First-principles data

According to ωB97M-V/C-PCM//B3LYP-D4 with no outer waters and a literature proton hydration energy, the aqueous equilibrium [CrO3Cl]⁻ + Cl⁻ + H⁺ ⇌ [CrO2Cl2(OH)]⁻ (remark: not checked against measurements, and ωB97M-V/SMD's mean absolute error on binding constants is 8.1 log units) has a log10 of the equilibrium constant at 25 °C of -12.6.
At the LC-ωPBE-D3(BJ)/SMD//B3LYP-D4 with no outer waters level, the aqueous equilibrium [MoO3(OH)]⁻ + HF ⇌ [MoO3F(H2O)]⁻ (remark: not checked against measurements, and ωB97M-V/SMD's mean absolute error on binding constants is 8.1 log units) shows a log10 of the equilibrium constant at 25 °C of 2.7.
According to ωB97M-V/C-PCM//B3LYP-D4 with no outer waters, ligand exchange between [BF(OH)₃]⁻ and HF yielding [BF₂(OH)₂]⁻ and H₂O in aqueous solution (remark: not checked against measurements, and ωB97M-V/SMD's mean absolute error on binding constants is 8.1 log units) has a log10 of the equilibrium constant at 25 °C of 9.6.
At the ωB97M-V/SMD//B3LYP-D4 with 12 explicit outer waters level, the aqueous-phase conversion of [ZrCl₂(OH)₂(H₂O)₂] to [ZrCl₃(OH)(H₂O)₂] with uptake of Cl⁻ and H⁺ and release of H₂O (remark: not checked against measurements, and ωB97M-V/SMD's mean absolute error on binding constants is 1.8 log units) shows a log10 of the equilibrium constant at 25 °C of -0.3 and a standard Gibbs energy of reaction at 25 °C of 1.9 kJ/mol.
At the PBE0-D3(BJ)/SMD//B3LYP-D4 with 12 explicit outer waters level, the aqueous equilibrium [Ti(OH)4(H2O)2] + HCO3⁻ + H⁺ ⇌ [Ti(HCO3)(OH)3(H2O)2] + H2O (ligand, in any protonation state: carbonate) (remark: not checked against measurements, and ωB97M-V/SMD's mean absolute error on binding constants is 1.8 log units) shows a log10 of the equilibrium constant at 25 °C of 9.8.
At the ωB97M-V/C-PCM//B3LYP-D4 with no outer waters level, ligand substitution in aqueous medium ([Ti(OH)₄(H₂O)₂] + C₅H₉NO₂ ⇄ [Ti(C₅H₈NO₂)(OH)₃(H₂O)] + 2 H₂O) (ligand, in any protonation state: L-prolinate) (remark: not checked against measurements, and ωB97M-V/SMD's mean absolute error on binding constants is 8.1 log units) shows a log10 of the equilibrium constant at 25 °C of 8.9.
According to ωB97M-V/SMD//B3LYP-D4 with 12 explicit outer waters, ligand exchange between [Ge(HO₂)(OH)₄]⁻ and H₂O₂ yielding [Ge(HO₂)₂(OH)₃]⁻ and H₂O in aqueous solution (ligand, in any protonation state: peroxide) (remark: not checked against measurements, and ωB97M-V/SMD's mean absolute error on binding constants is 1.8 log units) has a log10 of the equilibrium constant at 25 °C of 1.2 and a standard Gibbs energy of reaction at 25 °C of -6.7 kJ/mol.
At the PBE0-D3(BJ)/SMD//B3LYP-D4 with no outer waters and a literature proton hydration energy level, the aqueous equilibrium [Hf(OH)4(H2O)2] + C2F3O2⁻ + H⁺ ⇌ [Hf(C2F3O2)(OH)3(H2O)2] + H2O (ligand, in any protonation state: trifluoroacetate) (remark: not checked against measurements, and ωB97M-V/SMD's mean absolute error on binding constants is 8.1 log units) shows a log10 of the equilibrium constant at 25 °C of 9.0.
At the LC-ωPBE-D3(BJ)/SMD//B3LYP-D4 with no outer waters and a literature proton hydration energy level, the aqueous equilibrium [Hf(OH)4(H2O)2] + NO3⁻ + H⁺ ⇌ [Hf(NO3)(OH)3(H2O)3] (ligand, in any protonation state: nitrate) (remark: not checked against measurements, and ωB97M-V/SMD's mean absolute error on binding constants is 8.1 log units) shows a log10 of the equilibrium constant at 25 °C of 1.4.
According to ωB97M-V/C-PCM//B3LYP-D4 with no outer waters, the aqueous equilibrium [TiF(OH)(H2O)4]²⁺ + HF ⇌ [TiF2(H2O)4]²⁺ + H2O (remark: not checked against measurements, and ωB97M-V/SMD's mean absolute error on binding constants is 8.1 log units) has a log10 of the equilibrium constant at 25 °C of -0.5.
At the DLPNO-CCSD(T)/CBS//B3LYP-D4 plus ωB97M-V/SMD solvation with no outer waters level, the aqueous equilibrium [WO3(OH)]⁻ + H2O2 ⇌ [WO2(O2)(OH)]⁻ + H2O (ligand, in any protonation state: peroxide) (remark: not checked against measurements, and ωB97M-V/SMD's mean absolute error on binding constants is 8.1 log units) shows a log10 of the equilibrium constant at 25 °C of 5.2.
At the PBE0-D3(BJ)/SMD//B3LYP-D4 with no outer waters level, the conversion of [Zr(OH)₂(H₂O)₆]²⁺ to [Zr(C₂H₆O₇P₂)(H₂O)₆]²⁺ in water with uptake of one C₂H₈O₇P₂ and loss of 2 H₂O (ligand, in any protonation state: 1-hydroxyethane-1,1-diphosphonate) (remark: not checked against measurements, and ωB97M-V/SMD's mean absolute error on binding constants is 8.1 log units) shows a log10 of the equilibrium constant at 25 °C of 16.7.
According to PBE0-D3(BJ)/SMD//B3LYP-D4 with 12 explicit outer waters, the ligand-exchange equilibrium [Si(OH)₄] + C₆H₆O₃ ⇌ [Si(C₆H₅O₃)(OH)₃] + H₂O in water (ligand, in any protonation state: maltolate) (remark: not checked against measurements, and ωB97M-V/SMD's mean absolute error on binding constants is 1.8 log units) has a log10 of the equilibrium constant at 25 °C of -2.6.
At the PBE0-D3(BJ)/SMD//B3LYP-D4 with 12 explicit outer waters level, ligand substitution in aqueous medium ([NbO(OH)₃(H₂O)₂] + C₂H₂O₄ ⇄ [NbO(C₂O₄)(OH)(H₂O)₂] + 2 H₂O) (ligand, in any protonation state: oxalate) (remark: not checked against measurements, and ωB97M-V/SMD's mean absolute error on binding constants is 1.8 log units) shows a log10 of the equilibrium constant at 25 °C of 9.5.
At the ωB97M-V/SMD//B3LYP-D4 with no outer waters and a literature proton hydration energy level, the aqueous equilibrium [Sb(OH)3] + NO3⁻ + H2O + H⁺ ⇌ [Sb(NO3)(OH)2(H2O)2] (ligand, in any protonation state: nitrate) (remark: not checked against measurements, and ωB97M-V/SMD's mean absolute error on binding constants is 8.1 log units) shows a log10 of the equilibrium constant at 25 °C of -6.7 and a standard Gibbs energy of reaction at 25 °C of 38.3 kJ/mol.
According to ωB97M-V/SMD//B3LYP-D4 with no outer waters, the aqueous equilibrium [WO2F2(OH)2]²⁻ + HF ⇌ [WO2F3(OH)]²⁻ + H2O (remark: not checked against measurements, and ωB97M-V/SMD's mean absolute error on binding constants is 8.1 log units) has a log10 of the equilibrium constant at 25 °C of 9.0 and a standard Gibbs energy of reaction at 25 °C of -51.6 kJ/mol.
According to r2SCAN-D4/SMD//B3LYP-D4 with no outer waters, the aqueous equilibrium [MoOF4(HF)] + HF ⇌ [MoF6(H2O)] (remark: not checked against measurements, and ωB97M-V/SMD's mean absolute error on binding constants is 8.1 log units) has a log10 of the equilibrium constant at 25 °C of -11.2.
At the r2SCAN-D4/SMD//B3LYP-D4 with no outer waters level, ligand substitution in aqueous medium ([TaO(OH)₃(H₂O)₂] + C₃H₄O₄ ⇄ [Ta(C₃H₂O₄)(OH)₃(H₂O)] + 2 H₂O) (ligand, in any protonation state: malonate) (remark: not checked against measurements, and ωB97M-V/SMD's mean absolute error on binding constants is 8.1 log units) shows a log10 of the equilibrium constant at 25 °C of 9.1.
According to DLPNO-CCSD(T)/CBS//B3LYP-D4 plus ωB97M-V/SMD solvation with no outer waters and a literature proton hydration energy, the aqueous equilibrium [HfCl(OH)(H2O)6]²⁺ + Cl⁻ + H⁺ ⇌ [HfCl2(H2O)5]²⁺ + 2 H2O (remark: not checked against measurements, and ωB97M-V/SMD's mean absolute error on binding constants is 8.1 log units) has a log10 of the equilibrium constant at 25 °C of 4.0.
At the r2SCAN-D4/SMD//B3LYP-D4 with 12 explicit outer waters level, the aqueous equilibrium [SbF3(OH)]⁻ + HF ⇌ [SbF4(H2O)]⁻ (remark: not checked against measurements, and ωB97M-V/SMD's mean absolute error on binding constants is 1.8 log units) shows a log10 of the equilibrium constant at 25 °C of 5.7.
According to ωB97M-V/C-PCM//B3LYP-D4 with no outer waters, the aqueous equilibrium [TeO(OH)5]⁻ + C6H8O7 ⇌ [Te(C6H5O7)(OH)4]⁻ + 2 H2O (ligand, in any protonation state: citrate) (remark: not checked against measurements, and ωB97M-V/SMD's mean absolute error on binding constants is 8.1 log units) has a log10 of the equilibrium constant at 25 °C of 7.6.
At the ωB97M-V/SMD//B3LYP-D4 with no outer waters level, the ligand-exchange equilibrium [As(OH)₃] + H₃PO₄ ⇌ [As(H₂PO₄)(OH)₂] + H₂O in water (ligand, in any protonation state: phosphate) (remark: not checked against measurements, and ωB97M-V/SMD's mean absolute error on binding constants is 8.1 log units) shows a log10 of the equilibrium constant at 25 °C of 0.2 and a standard Gibbs energy of reaction at 25 °C of -1.4 kJ/mol.
According to ωB97M-V/SMD//B3LYP-D4 with no outer waters, the aqueous-phase addition reaction [MoO₄]²⁻ + C₉H₇NO → [MoO₃(C₉H₆NO)(OH)]²⁻ (ligand, in any protonation state: 8-hydroxyquinolinate) (remark: not checked against measurements, and ωB97M-V/SMD's mean absolute error on binding constants is 8.1 log units) has a log10 of the equilibrium constant at 25 °C of -6.3 and a standard Gibbs energy of reaction at 25 °C of 36.2 kJ/mol.
At the r2SCAN-D4/SMD//B3LYP-D4 with no outer waters level, ligand substitution in aqueous medium ([Ti(OH)₄(H₂O)₂] + C₇H₆O₃ ⇄ [Ti(C₇H₄O₃)(OH)₂(H₂O)₂] + 2 H₂O) (ligand, in any protonation state: salicylate) (remark: not checked against measurements, and ωB97M-V/SMD's mean absolute error on binding constants is 8.1 log units) shows a log10 of the equilibrium constant at 25 °C of 7.0.
At the ωB97M-V/C-PCM//B3LYP-D4 with no outer waters level, ligand substitution in aqueous medium ([Sn(OH)₄(H₂O)₂] + C₂H₂O₄ ⇄ [Sn(C₂O₄)(OH)₂(H₂O)₂] + 2 H₂O) (ligand, in any protonation state: oxalate) (remark: not checked against measurements, and ωB97M-V/SMD's mean absolute error on binding constants is 8.1 log units) shows a log10 of the equilibrium constant at 25 °C of 9.0.
According to PBE0-D3(BJ)/SMD//B3LYP-D4 with no outer waters, the aqueous equilibrium [MoO2(O2)2]²⁻ + H2O2 ⇌ [MoO(O2)3]²⁻ + H2O (ligand, in any protonation state: peroxide) (remark: not checked against measurements, and ωB97M-V/SMD's mean absolute error on binding constants is 8.1 log units) has a log10 of the equilibrium constant at 25 °C of 1.2.
According to r2SCAN-D4/SMD//B3LYP-D4 with no outer waters, the aqueous equilibrium [Hf(OH)2(H2O)6]²⁺ + NH3 ⇌ [Hf(NH3)(OH)2(H2O)5]²⁺ + H2O (remark: not checked against measurements, and ωB97M-V/SMD's mean absolute error on binding constants is 8.1 log units) has a log10 of the equilibrium constant at 25 °C of 2.8.
According to PBE0-D3(BJ)/SMD//B3LYP-D4 with 12 explicit outer waters, the aqueous equilibrium [SbCl2(OH)2]⁻ + Cl⁻ + H⁺ ⇌ [SbCl3(OH)]⁻ + H2O (remark: not checked against measurements, and ωB97M-V/SMD's mean absolute error on binding constants is 1.8 log units) has a log10 of the equilibrium constant at 25 °C of 1.6.
According to ωB97M-V/C-PCM//B3LYP-D4 with no outer waters, the conversion of [VO₂(H₂O)₄]⁺ plus C₆H₆O₂ to [VO(C₆H₅O₂)(OH)(H₂O)₂]⁺ plus 2 H₂O in aqueous medium (ligand, in any protonation state: catecholate) (remark: not checked against measurements, and ωB97M-V/SMD's mean absolute error on binding constants is 8.1 log units) has a log10 of the equilibrium constant at 25 °C of 0.9.
At the PBE0-D3(BJ)/SMD//B3LYP-D4 with 12 explicit outer waters level, the ligand-exchange equilibrium [RuF(OH)₃(H₂O)₂] + HF ⇌ [RuF₂(OH)₂(H₂O)₂] + H₂O in water (remark: not checked against measurements, and ωB97M-V/SMD's mean absolute error on binding constants is 1.8 log units) shows a log10 of the equilibrium constant at 25 °C of 0.8.
At the ωB97M-V/SMD//B3LYP-D4 with no outer waters level, ligand exchange between [B(OH)₄]⁻ and C₂H₄O₂ yielding [B(C₂H₃O₂)(OH)₃]⁻ and H₂O in aqueous solution (ligand, in any protonation state: acetate) (remark: not checked against measurements, and ωB97M-V/SMD's mean absolute error on binding constants is 8.1 log units) shows a log10 of the equilibrium constant at 25 °C of 3.2 and a standard Gibbs energy of reaction at 25 °C of -18.1 kJ/mol.
At the LC-ωPBE-D3(BJ)/SMD//B3LYP-D4 with no outer waters level, the aqueous equilibrium [MoO3(C2H4NO2)(H2O)]⁻ + C2H5NO2 ⇌ [MoO3(C2H4NO2)(C2H5NO2)]⁻ + H2O (ligand, in any protonation state: glycinate) (remark: not checked against measurements, and ωB97M-V/SMD's mean absolute error on binding constants is 8.1 log units) shows a log10 of the equilibrium constant at 25 °C of 1.4.